Calculated properties

Compound; Case; Method; Remark; Result
Al vacancy near the interface of a SiO2 layer on the polar faces of Al0.25Ga0.75N; 5.9 Å into the Al0.25Ga0.75N from interface 1, the metal face, (0001), of Al0.25Ga0.75N against SiO2, at a site bonded to 4 N; r²SCAN; "one site in one model; the defect moves or rebonds away from this site; not converged with the cell's size; an unsure charge correction; a broken-symmetry spin state; the same calculation in HSE06 missed its lab check"; defect effective U parameter centered on charge state +2 -0.39 eV
S-on-C substitutional center near the interface of SiO2 with the polar basal planes of 4H-SiC; 1.2 Å into the 4H-SiC from interface 1, the Si face, (0001), of 4H-SiC against SiO2, at a site bonded to 4 Si; HSE; "one site in one model; this method missed its lab check"; defect effective U parameter centered on charge state +1 -0.01 eV
Ga vacancy near the Al2SiO5/GaN(0001) interface; 1.5 Å into the GaN from interface 2, the N face, (000-1), of GaN against Al2SiO5, at a site bonded to 4 N; r²SCAN; "one site in one model; not converged with the cell's size; the same calculation in HSE06 missed its lab check"; defect effective U parameter centered on charge state -2 0.94 eV
vacant Ga site near the interface of Al2O3 on a GaAs(001) substrate with Ga termination; 0.1 Å into the GaAs from interface 1, the upper cation-terminated (001) face of GaAs against Al2O3, at a site bonded to 2 As + 3 O; TASK; "one site in one model; includes a wider rearrangement of the stack; not converged with the cell's size; the same calculation in HSE06 missed its lab check"; "defect effective U parameter centered on charge state -1 0.64 eV; defect effective U parameter centered on charge state -2 -0.23 eV"